Formula & Space group & Case & Theory & Remark & Result \\
\hline
monoclinic HfO$_2$ & - & Vac$_\text{O}$-Ca$_\text{Hf}$, O site surrounded by 3 Hf atoms averaging 2.08 Å away, m$_{tot}$(q = +1) = 1 μB, m$_{tot}$(q = 0) = 0 μB & r2SCAN meta-GGA & one charge is never the lowest (negative U); one charge would lose its carrier to a band; such energies were too low in their lab check & vertical emission energy if radiative (electron capture at charge +1) 3.71 eV \\
α-Al$_2$O$_3$ & R$\bar{3}$c, No. 167 & Sn$_\text{Al}$, μ$_{tot}$(q = 0) = 1 μB, μ$_{tot}$(q = -1) = 0 μB & HSE06 hybrid DFT & one charge is never the lowest (negative U); such energies were too low in their lab check & vertical emission energy if radiative (electron capture at charge 0) 0.85 eV; vertical photoionization energy (electron release from charge -1) 3.93 eV; vertical emission energy if radiative (hole capture at charge -1) 4.19 eV; vertical photoionization energy (hole release from charge 0) 7.27 eV \\
wurtzite GaN & - & As$_\text{N}$-As$_\text{N}$, μ$_{tot}$(q = +2) = 0 μB, μ$_{tot}$(q = +1) = 1 μB & HISS & such values missed their lab check & vertical emission energy if radiative (electron capture at charge +2) 1.52 eV; vertical photoionization energy (electron release from charge +1) 3.59 eV; vertical emission energy if radiative (hole capture at charge +1) 0.47 eV; vertical photoionization energy (hole release from charge +2) 2.53 eV \\
4H-SiC & - & defect pair of a silicon vacancy defect and a vanadium dopant on a silicon site, at the h site of Si and the k site of Si, spin moment 2 μB in charge state -1 and 1 μB in charge state -2 & HSE06 hybrid DFT & the spin is unsure; such energies were too low in their lab check & vertical emission energy if radiative (electron capture at charge -1) 0.44 eV; vertical photoionization energy (electron release from charge -2) 1.20 eV; vertical emission energy if radiative (hole capture at charge -2) 1.94 eV; vertical photoionization energy (hole release from charge -1) 2.70 eV \\
α-quartz SiO$_2$ & P3$_2$21, No. 154 & Ge$_\text{Si}$-B$_\text{Si}$, net spin moment: 2 μB for charge +1, 1 μB for charge 0, metastable defect configuration for charge 0 & HISS & such values missed their lab check & vertical emission energy if radiative (electron capture at charge +1) 6.27 eV; vertical photoionization energy (hole release from charge +1) 2.70 eV \\
ordered Hf$_{0.5}$Zr$_{0.5}$O$_2$ & Pc, No. 7 & Al$_\text{Zr}$, μ$_{tot}$(q = +1) = 2 μB, μ$_{tot}$(q = 0) = 1 μB & HSE06 hybrid DFT & the same atoms are lower as another defect; such energies were too low in their lab check & vertical emission energy if radiative (electron capture at charge +1) 3.77 eV \\
wurtzite AlN & P6$_3$mc, No. 186 & Vac$_\text{N}$-Ge$_\text{Al}$, net spin moment: 1 μB for charge -1, 0 μB for charge -2, metastable defect configuration for charge -1 & DD-r2SCAN & one charge is never the lowest (negative U); a lower electronic state was found; such values missed their lab check & vertical emission energy if radiative (electron capture at charge -1) 0.90 eV; vertical photoionization energy (electron release from charge -2) 2.96 eV; vertical emission energy if radiative (hole capture at charge -2) 3.69 eV; vertical photoionization energy (hole release from charge -1) 5.75 eV \\
monoclinic Ga$_2$O$_3$ & - & Os$_\text{Ga}$, Ga site surrounded by 6 O atoms averaging 2.00 Å away, m$_{tot}$(q = +2) = 3 μB, m$_{tot}$(q = +1) = 2 μB & DD-r2SCAN & the host also self-traps holes; such values missed their lab check & vertical emission energy if radiative (hole capture at charge +1) 1.60 eV; vertical photoionization energy (hole release from charge +2) 3.45 eV \\
diamond cubic Si & - & O$_\text{Si}$, μ$_{tot}$(q = +1) = 1 μB, μ$_{tot}$(q = 0) = 0 μB & DD-r2SCAN & it has rearranged away from the named sites; a lower electronic state was found; such values missed their lab check & vertical emission energy if radiative (electron capture at charge +1) 0.76 eV; vertical photoionization energy (hole release from charge +1) 0.39 eV \\
rutile SnO$_2$ & P4$_2$/mnm, No. 136 & Co$_\text{Sn}$, net spin moment: 3 μB for charge 0, 4 μB for charge -1, metastable defect configuration for charge 0 & HSE06 hybrid DFT & a lower electronic state was found; such energies were too low in their lab check & vertical emission energy if radiative (electron capture at charge 0) 1.07 eV; vertical photoionization energy (electron release from charge -1) 2.81 eV; vertical emission energy if radiative (hole capture at charge -1) 0.05 eV; vertical photoionization energy (hole release from charge 0) 1.79 eV \\
B1 MgO & - & Re$_\text{Mg}$, μ$_{tot}$(q = +4) = 1 μB, μ$_{tot}$(q = +3) = 2 μB & HSE06 hybrid DFT & an unsure charge correction; such energies were too low in their lab check & vertical emission energy if radiative (electron capture at charge +4) 5.08 eV; vertical photoionization energy (hole release from charge +4) 1.46 eV \\
hexagonal La$_2$O$_3$ & - & Sb$_\text{La}$, net spin moment: 0 μB for charge +2, 1 μB for charge +1, metastable defect configuration for charge +1 & DD-r2SCAN & one charge is never the lowest (negative U); such values missed their lab check & vertical emission energy if radiative (electron capture at charge +2) 0.45 eV; vertical photoionization energy (electron release from charge +1) 4.83 eV \\